Calculated properties

tetragonal Ag2Ni [I4/mmm, no. 139] / PET-OMat-S (machine-learned potential) (remark: without LO-TO splitting) / highest zone-center phonon: 203 cm-1
orthorhombic CdAu [Pnma, no. 62] / DFT (r2SCAN) (remark: without LO-TO splitting) / highest zone-center phonon: 149 cm-1
Ir5Si [Cmmm], on the lattice of Co5Si / DFT (PBEsol) (remark: without LO-TO splitting) / highest zone-center phonon: 494 cm-1
rock-salt MgTe, +1.5% biaxial strain in the (111) plane / DFT (r2SCAN) (remark: without LO-TO splitting) / highest zone-center phonon: 133 cm-1 [experiment: unstrained MgTe (phase not stated): zone-centre TO phonon 235 cm⁻¹ (300 K, Raman spectroscopy)]
triclinic PtSe2Br6 [P-1, no. 2] / PET-OMat-S+D3(BJ) (machine-learned potential) (remark: without LO-TO splitting) / highest zone-center phonon: 270 cm-1
triclinic GeC2N2S2 [P-1, no. 2] / r2SCAN+rVV10 (remark: without LO-TO splitting) / highest zone-center phonon: 2117 cm-1
orthorhombic AlIn4Sb3As2 [Imm2, no. 44] / DFT (r2SCAN) (remark: without LO-TO splitting) / highest zone-center phonon: 308 cm-1
tetragonal SnNi3 [I4/mmm, no. 139], -2% biaxial strain in the (110) plane / PET-MAD-S 1.6 (machine-learned potential) (remark: without LO-TO splitting) / highest zone-center phonon: 271 cm-1
trigonal Zn5CaTe6 [P3m1, no. 156] / DFT (PBEsol) (remark: without LO-TO splitting) / highest zone-center phonon: 245 cm-1
rhombohedral GeSi7C2 [R3m, no. 160] / DFT (r2SCAN) (remark: without LO-TO splitting) / highest zone-center phonon: 749 cm-1
Mg2ZrN2 [P-3m1], -3% uniaxial strain along [0001], other dimensions held / PET-OMat-S (machine-learned potential) (remark: without LO-TO splitting) / highest zone-center phonon: 476 cm-1
rhombohedral Ta3Sb2 [R-3m, no. 166] / DFT (PBEsol) (remark: without LO-TO splitting) / highest zone-center phonon: 212 cm-1